Calculated properties

Within OFR2, Bi3Sb (Im-3m) (remark: doubtful) is found to have a mean Fermi velocity of 9.913 10⁵ m/s.

CoLu (Cmcm) was studied in SCAN, where its mean Fermi velocity equals 1.902 10⁵ m/s.

Pd2Si (I4/mmm) (+2.25% shear strain between [100] and [001]) was studied in r2SCAN (remark: doubtful), where its mean Fermi velocity equals 8.270 10⁵ m/s.

BaIrLa2 (R-3m) (+0.5% biaxial strain in the (0001) plane) was studied in PBEsol (remark: doubtful), where its mean Fermi velocity equals 2.956 10⁵ m/s.